1. CoPtTe4(101) surface (space group P2/m), top layer Te, then Pt and, on the other side, top layer Te, then Co: r2SCAN+rVV10 mean surface energy 0.65 J/m², mean tensile surface stress averaged over directions 0.8 N/m
2. BN (space group P-6m2): r2SCAN+rVV10 calculated layer band gap 5.20 eV, calculated layer least direct gap 5.36 eV
3. Zr4NbC5(101) surface (space group I4/mmm), top layer half a layer of Zr, then C, Zr, C, Zr, C and Zr and, on the other side, top layer half a layer of Zr, then C and Nb: DFT-r2SCAN mean surface energy 3.40 J/m², mean tensile surface stress averaged over directions 0.2 N/m
4. wurtzite GaN, (Ge_{Ga}–V_{Ga}) defect complex: DFT-r2SCAN binding energy (positive if they attract) (Ge_Ga(+1) + v_Ga(0) → Ge_Ga–v_Ga(+1)) 0.25 eV, binding energy (positive if they attract) (Ge_Ga(+1) + v_Ga(-1) → Ge_Ga–v_Ga(0)) 0.81 eV, binding energy (positive if they attract) (Ge_Ga(+1) + v_Ga(-2) → Ge_Ga–v_Ga(-1)) 1.16 eV, binding energy (positive if they attract) (Ge_Ga(+1) + v_Ga(-3) → Ge_Ga–v_Ga(-2)) 1.48 eV
5. BaP10 (space group Cmc21), S on P's site, site 4a at 0 0.19 0.58, in the growth that favours it most: r2SCAN with HSE06 band edges (remark: further charges may be stable) formation energy with Fermi level at valence band top (charge +1) -0.15 eV, formation energy with Fermi level at valence band top (charge 0) 1.23 eV, formation energy with Fermi level at valence band top (charge -1) 2.50 eV
6. rhombohedral Sb2Te3(0001) surface, top layer Te, then Sb, from the bulk band edges: DFT-HSE06 ionization potential 4.7 eV
7. rocksalt MgO, (Sc_{Mg}–H_{i}) defect complex: DFT-HSE06 net spin moment (charge +2) 0 μB, net spin moment (charge 0) 0 μB
8. high-temperature monoclinic BiPO4, V_{Bi}: r2SCAN with HSE06 band edges emission width at 300 K (electron capture at charge -2) 0.77 eV
9. Sr3BiO6 (space group R-3): DFT-r2SCAN calculated band gap with spin-orbit coupling 0.00 eV
10. CaGaO(BO3) (space group Ccc2), N_{O}, Wyckoff position 8d at (0.2, 0.36, 0.32), chemical potential limit that minimizes the defect formation energy: r2SCAN with HSE06 band edges formation energy with Fermi level in mid gap 2.66 eV
11. Ca2GeSiN4 (space group I-4), Ca on Ge's site, in equilibrium with the phases into which the crystal would decompose: r2SCAN with HSE06 band edges formation energy with Fermi level at valence band top (charge -2) 8.32 eV
12. BaAgP (space group P63/mmc), (0001) surface, ending in half a plane of Ba over AgP, from the bulk band edges: DFT-HSE06 (remark: The ionisation energy lies outside the usual range, so it may be wrong) ionization potential 1.1 eV
13. baddeleyite (ZrO2), (Nb_{Zr}–O_{i}) defect complex: DFT-r2SCAN binding energy (positive if they attract) (Nb_Zr(+1) + O_i(+1) → Nb_Zr–O_i(+2)) -0.14 eV, binding energy (positive if they attract) (Nb_Zr(+1) + O_i(-2) → Nb_Zr–O_i(-1)) 0.50 eV, binding energy (positive if they attract) (Nb_Zr(0) + O_i(-2) → Nb_Zr–O_i(-2)) 0.11 eV
14. Sc7AsS5(130) surface (space group Cmcm), top layer ScAs (out of Sc3As), then 2 Sc (out of Sc3As) and 2 S: DFT-r2SCAN surface energy 0.8 J/m²
15. Sr2FeTaO6(10-1) surface (space group P21/c), top layer half a layer of O, then half a layer of O and O: r2SCAN+U moment within spheres of topmost atoms (Fe) 3.71 μB
16. Ni3Pb2S2 (space group R-3m), (10-11) surface, ending in half a plane of NiPb over S: DFT-r2SCAN tensile surface stress averaged over directions 0.0 N/m